First-principles data

1. single Co adatom on Pb-substituted Cu(100) (Pb in 1/4 of the top layer): transition-state theory on RPBE with r²SCAN+rVV10's prefactor (remark: not checked against measurements; the adatom is metastable, as it's lower once it enters or rearranges the surface; the added element's arrangement is assumed) k<sub>hop</sub> per path along the easiest direction (T = 25 °C) 15000 s⁻¹, k<sub>hop</sub> per path along the easiest direction (T = 100 °C) 720000 s⁻¹, k<sub>hop</sub> per path along the easiest direction (T = 250 °C) 6.1e+07 s⁻¹, k<sub>hop</sub> per path along the easiest direction (T = 400 °C) 7.1e+08 s⁻¹